Q: What does DFT (PBEsol) give for the Pt-In compound Pt₅In (space group P6̄2m)?
A: The density of states within about 0.4 eV of the Fermi level is 1.003 states/eV per atom.

Q: What does rMS-RPBEl give for the Nb-W-Mo compound Nb₂W₃Mo₆ (space group C2/m)?
A: The density of states within about 0.4 eV of the Fermi level is 0.527 states/eV per atom.

Task: estimate the HSE06 hybrid DFT result for Li_Zn in Sc-Au-Zn-Ga compound Sc₄AuZnGa₂ (space group R3̄m) (1 in every 4 substituted).
Answer: density of states within about 0.4 eV of the Fermi level 0.434 states/eV per atom

Q: What does r2SCAN meta-GGA give for hafnium zirconium gallium oxide (Hf₃Zr₃Ga₂O₂) (space group Cm)?
A: The density of states within about 0.4 eV of the Fermi level is 0.496 states/eV per atom and the energy of mixing from Zr3GaO and Hf3GaO in the Cmcm structure is 3.868 meV/atom.

Task: estimate the DFT-LDA result for an atomically thin sheet of palladium zirconium tungsten selenide (PdZrWSe₆).
Answer: density of states within about 0.4 eV of the Fermi level 0.293 states/eV per atom

Q: What does MS-B86bl give for Pt substituting for Au in Au2CuSn3 (space group Cmcm) (25% Pt)?
A: The density of states within about 0.4 eV of the Fermi level is 0.374 states/eV per atom.

Task: estimate the r²SCAN+SOC result for Ta_Hf (13-fold site) in Ge₂Hf₃Pd₄Si₂ (space group C2/m) (1 in every 9 substituted).
Answer: density of states within about 0.4 eV of the Fermi level 0.343 states/eV per atom

Task: estimate the DFT-LDA result for Bᵢ⁰ in Ca-Pt-Al compound Ca₂PtAl₃ (space group P6₃/mmc) (cell size N_atoms = 36).
Answer: density of states within about 0.4 eV of the Fermi level 0.371 states/eV per atom